* α-cristobalite SiO2(101) surface with 4.9 single silanol groups per nm², O atom (in C4H13N2OZr; bonded to H and Zr; accepting an H bond from O) of the adsorbed product of the step O-Zr(NMe2)3* + H2O → O-Zr(NMe2)2(OH)* + HNMe2 (earlier: Zr(NMe2)4 binds at O-H and loses NMe2 as HNMe2), adsorption density 0.61 nm⁻²: PBEsol ΔSCF on r2SCAN+rVV10 geometries (remark: not checked against measurements; the product may have lower forms) O 1s binding energy shift relative to O bonded to 2 H in gas-phase H2O -2.48 eV
* rhombohedral-stacked WS2 bilayer in the AbA BcB configuration, strain: +2% biaxial, stacking order: bottom → top, anions: uppercase: DFT-LDA (remark: not checked against measurements) valence band edge E_v relative to the vacuum above the top surface -5.391 eV, CBM energy referenced to the top-surface vacuum level -4.434 eV
* intermediate in the aqueous oxidation of the Si-H bond of Si(SiH3)(CH3)(OH)-H (a cluster model of silicon with carbon) by peracetic acid, 3 further explicit waters, etchant at 1 mol/L, multistep oxidation; at this point: adduct: B3LYP-D4/C-PCM Si–H(leaving group) distance 1.491 angstrom
* Mo lattice-matched in-plane to an Pd(100) substrate: RPBE (remark: the same calculation in r2SCAN+rVV10 missed its lab check on wetting; the program warned about an electronic state; the slab's magnetism may be an artefact) energy cost per film atom of growing monolayer 1 from strain-free bulk metal (negative when wetting is favoured) 0.91 eV, energy per atom to add ML 2, referenced to strain-free bulk metal -0.07 eV, energy per unit area to cover the bare substrate with one monolayer taken from the bulk metal 1.83 J/m2, adsorption energy per atom of the first monolayer, free-atom reference (positive = exothermic) 4.74 eV, E_buried − E_overlayer per film atom, for the first monolayer under the top substrate layer -1.32 eV
* gas-phase electron-impact dissociative ionization CF2BrCF2Br + e⁻ → Br⁺ + CF2BrCF2 + 2e⁻, parent molecule: 1,2-dibromotetrafluoroethane: r2SCAN-D4//ωB97X-D3(BJ) reaction threshold energy from thermochemistry at 0 K 14.56 eV
* CH3 adsorbed on Si-terminated MnP-type RhSi(011) (axes b < a < c): rev-vdW-DF2 (remark: this method missed its lab check on binding energies) ΔG_ads (harmonic approximation, 200 °C, 10 Pa) -1.42 eV, ΔG_ads (harmonic approximation, 300 °C, 10 Pa) -1.19 eV, ΔG_ads (harmonic approximation, 400 °C, 10 Pa) -0.96 eV
* isolated V atom on substrate-free single-layer h-BN with a 21.8° misorientation tilt boundary of pentagons and heptagons having homonuclear B-B bonds: rev-vdW-DF2 on r2SCAN+rVV10 geometries (remark: the same calculation in r2SCAN+rVV10 missed its lab check) adsorption energy at the most stable site, relative to the isolated atom (positive = bound) 1.33 eV, saddle-point energy for passing through, measured from the free-atom limit 0.33 eV, energy change from an adatom on the pristine sheet to the most stable site -0.56 eV, saddle-point energy for permeation through the sheet, relative to an adatom on the pristine sheet 1.10 eV
* gaseous GeI4, name: germanium tetraiodide: binary-encounter-Bethe (BEB) theory on Hartree-Fock orbitals with an ωB97M-V threshold (remark: not checked against measurements) total electron ionization (EI) cross-section maximum 23.7 Å², electron energy at the peak of the ionisation cross section 54 eV